DFT results

HSE06 predicts that silicon on the aluminum site near the interface of a-Al2O3 on a-InGaZnO4 (0.5 Å into the amorphous Al2O3 from interface 2, at a site bonded to 4 O, Fermi level at the VBM of amorphous InGaZnO4, against Si and fcc Al) (remark: one site in one model; a hybrid's energy for a metal is a doubtful reference; not checked against measurements) has a defect formation energy in charge state +1 of -2.22 eV. HSE06 predicts that low-density amorphous InGaZnO4 (5.53 g/cm³) with one O atom replaced by F (mean over 4 sites with 1 In + 1 Ga + 1 Zn around the defect's anion, Fermi level at the conduction band minimum, against ½F2 and ½O2) (remark: a learned potential made the glass; not checked against measurements) has a formation energy in charge state +1 of -0.42 eV. optB88-vdW//rev-vdW-DF2 gives SiH2CH3 adsorbed on Si-terminated PtSi(011) (axes b < a < c) precovered with 3.8 CH3 per nm² (periodic surface cell of 1.58 square nanometres) (remark: the same calculation in rev-vdW-DF2 missed its lab check on clean surfaces) a formation energy taking CH4(g), SiH4(g) and H2(g) as reference states of -0.77 eV and a shift in adsorption energy vs. the clean surface (positive if weaker) of 0.03 eV. DD-PBE0 gives fluorine substituting for oxygen in amorphous gallium zinc oxide with Ga:Zn = 5:1 (relative to half a molecule each of F2 and O2, electron chemical potential at the CBM, O site originally bonded to Ga at 1.84, 1.88 and 1.90 Å) (remark: a learned potential made the glass; not checked against measurements; one site in one model; includes a lasting rearrangement of the glass) a formation energy in charge state -1 of -0.20 eV. RPBE//rev-vdW-DF2 predicts that C atom adsorbed on Ir(111) at a N precoverage of 3.9 nm⁻² (periodic surface cell of 1.03 square nanometres) (remark: the same calculation in rev-vdW-DF2 missed its lab check on clean surfaces) has a ΔEf [CH4(g)/H2(g) reference] of 2.33 eV and a shift in adsorption energy vs. the clean surface (positive if weaker) of 0.59 eV. rev-vdW-DF2 predicts that incoming B atom adsorbed on Mo(110) with 24.0 B per nm² already on the surface (periodic surface cell of 1.75 square nanometres) (remark: this method missed its lab check on clean surfaces; the search may have missed a lower arrangement of the layer) has a ΔEf [BH3(g)/H2(g) reference] of -2.02 eV. HSE06 predicts that interstitial O near the interface of SiO2 on 4H-SiC(1-100) (0.1 Å into the amorphous SiO2 from interface 2, bonded to 3 Si at charge +2, bonded to 2 Si at charge -2, Fermi level at the VBM of 4H-SiC, against O2 molecules) (remark: one site in one model; its rebonding leaves an atom further out short of a bond; its depth differs with its charge; not checked against measurements) has a defect formation energy in charge state -2 of 4.91 eV. rev-vdW-DF2 gives Ti(HCl)(NH2)CpCl2 adsorbed on N/Ti-terminated TiN(100) (remark: this method missed its lab check; some starts fell apart, so it may be short-lived) a ΔEf (vs. Ti(s), CH4(g), HCl(g), NH3(g), H2(g)) of -0.60 eV. optB88-vdW//rev-vdW-DF2 gives COOH adsorbed on Al-terminated D023-ZrAl3(110) (remark: the same calculation in rev-vdW-DF2 missed its lab check) a formation energy taking H2O(g), CH4(g) and H2(g) as reference states of 0.68 eV. HISS predicts that interstitial H near the interface of amorphous Al2O3 on β-Ga2O3(-201) (4.3 Å into the β-Ga2O3 from interface 1, bonded to 1 O at charge +1, bonded to 2 Ga at charge -1, Fermi level at the VBM of β-Ga2O3, against H2 molecules) (remark: one site in one model; not checked against measurements) has a defect formation energy in charge state +1 of -3.73 eV and a defect formation energy in charge state -1 of 6.47 eV. optB88-vdW//rev-vdW-DF2 gives adsorbed CH3NH on the Al/Cu-terminated (001) facet of the η2 phase of CuAl (lattice parameters a > c > b) (remark: the same calculation in rev-vdW-DF2 missed its lab check) a formation energy taking CH4(g), NH3(g) and H2(g) as reference states of -0.44 eV. rev-vdW-DF2 predicts that Sc(CH3NCH2)(N(CH3)2) adsorbed on Sc/Si-terminated ScSi(010) (axes c < a < b) (remark: this method missed its lab check) has a formation energy referenced to solid Sc and gas-phase CH4, NH3 and H2 of 0.95 eV. RPBE//rev-vdW-DF2 predicts that Co(CO)(ads) on (Al,Co)-terminated CoAl(110) with CO(ads) already present at 6.6 nm⁻² (periodic surface cell of 0.91 square nanometres) (remark: the same calculation in rev-vdW-DF2 missed its lab check on clean surfaces) has a formation energy referenced to solid Co and gas-phase CH4, H2O and H2 of 2.78 eV and a shift in adsorption energy vs. the clean surface (positive if weaker) of 0.66 eV. r2SCAN predicts that interstitial O near the interface of Al2O3 on GaN(0001) (5.4 Å into the GaN from interface 2, the N face, (000-1), of GaN against Al2O3, bonded to 4 Ga at charge +2, bonded to 2 Ga + 1 N at charge 0, Fermi level at the VBM of GaN, against O2 molecules) (remark: one site in one model; includes a wider rearrangement of the stack; the defect moves or rebonds away from this site; not checked against measurements) has a defect formation energy in charge state +2 of -0.29 eV and a defect formation energy in charge state +1 of 0.58 eV. rev-vdW-DF2 predicts that SiH3SiH2 adsorbed on Si-terminated IrSi(011) (axes b < a < c) precovered with 5.1 F per nm² (periodic surface cell of 1.57 square nanometres) (remark: this method missed its lab check on clean surfaces; a bond is so stretched that an adsorbate may be little more than its pieces) has a ΔEf [SiH4(g)/H2(g) reference] of -1.93 eV. RPBE//rev-vdW-DF2 gives adsorbed CH2N on Si-terminated Mo3Si(110) carrying 11.8 pre-adsorbed N per nm² (periodic surface cell of 1.35 square nanometres) (remark: the same calculation in rev-vdW-DF2 missed its lab check on clean surfaces; the surface itself rearranges; the layer rearranges into a higher form than its reference, and a lower one may exist; the layer has a lower arrangement that the search missed; may include a further rebuilding of the surface) a formation energy taking CH4(g), NH3(g) and H2(g) as reference states of 1.46 eV and a shift in adsorption energy vs. the clean surface (positive if weaker) of -0.32 eV. DD-PBE0 predicts that nitrogen substituting for oxygen in amorphous gallium zinc oxide with Ga:Zn = 1:1 (averaged across sites, EF at the CBM, relative to half the N2 and half the O2 energies) (remark: a learned potential made the glass; not checked against measurements, and a related check on crystals missed; a single hole may be bound too weakly) has a formation energy in charge state 0 of 4.64 eV. HSE06 (relaxed in HSE06) gives fluorine substituting for oxygen in amorphous gallium zinc oxide with Ga:Zn = 1:5 (averaged across sites, EF at the CBM, relative to half the F2 and half the O2 energies) (remark: a learned potential made the glass; not checked against measurements) a formation energy in charge state +1 of -0.59 eV. r2SCAN gives an interstitial O atom near the interface of a SiO2 layer on Si(111) (0.7 Å within the Si at interface 2, 2 Si bonding partners in the 0 state and 2 Si in the -2 state, EF = VBM(Si), O2 molecule as reference) (remark: one site in one model; the defect moves or rebonds away from this site; not checked against measurements) a defect formation energy in charge state 0 of -3.34 eV. HISS gives V_As near the Al2O3/In0.5Ga0.5As(110) interface (7.1 Å into the In0.5Ga0.5As from interface 1, the upper (110) face of In0.5Ga0.5As against Al2O3, at a site bonded to 2 Ga + 2 In, Fermi level at the VBM of In0.5Ga0.5As, against grey As) (remark: one site in one model; includes a wider rearrangement of the stack; not checked against measurements) a defect formation energy in charge state -2 of 5.45 eV and a defect formation energy in charge state -3 of 6.64 eV. RPBE//rev-vdW-DF2 gives CH3NCH adsorbed on Al-terminated NiAl(100) (remark: the same calculation in rev-vdW-DF2 missed its lab check) a formation energy taking CH4(g), NH3(g) and H2(g) as reference states of 1.66 eV. HSE06 gives O interstitial near the o-Hf0.5Zr0.5O2(100)/a-Al2O3 interface (2.4 Å into the amorphous Al2O3 from interface 1, bonded to 4 Al at charge 0, bonded to 3 Al at charge -2, Fermi level at the VBM of orthorhombic Hf0.5Zr0.5O2, against O2 molecules) (remark: one site in one model; not converged with the cell's size; not checked against measurements) a defect formation energy in charge state -1 of 3.71 eV and a defect formation energy in charge state -2 of 5.84 eV. r2SCAN+rVV10//rev-vdW-DF2 predicts that Cu(P(CH3)3)Cp adsorbed on Al-terminated θ-CuAl2(001) precovered with 6.6 CH3 per nm² (periodic surface cell of 1.83 square nanometres) (remark: the same calculation in rev-vdW-DF2 missed its lab check on clean surfaces) has a formation energy (against Cu(P(CH3)3)Cp(g)) of -0.47 eV. r2SCAN+rVV10//rev-vdW-DF2 gives adsorbed HCOO on Ru(0001) with preadsorbed O at 9.8 atoms/nm² (periodic surface cell of 1.02 square nanometres) (remark: the same calculation in rev-vdW-DF2 missed its lab check on clean surfaces) a formation energy taking H2O(g), CH4(g) and H2(g) as reference states of 0.97 eV and a shift in adsorption energy vs. the clean surface (positive if weaker) of 0.24 eV.